First-principles data

Q: What does RPA@r²SCAN give for Li2MgZnAs2 (space group P-4m2)?
A: The E_mix (ref. LiMgAs and LiZnAs, both F-43m) is 15.10 meV atom⁻¹.